Simulation summary

r²SCAN+rVV10 run on Si0.5Ge0.5(100)-(2×1), with one F on each dimer atom, etch step F2(g) → F (on a further Ge and a further Si) + F (on the site's own Si), with the surface's Ge-Si parted (the first reaction of F2 near the Si-Ge dimer bond of (*Ge)2(*GeF)SiF), near the site: one Ge atom starts bonded to F at 1.74, Si at 2.40, Si at 2.41, Si at 2.46 Å, 1.22 nm² cell (remark: one random arrangement of the alloy; the saddle may be that of another motion) finished: F-F distance at the transition state (a bond that the reaction breaks) = 1.40 Å, lower bound on the transition state's imaginary frequency = 67 cm-1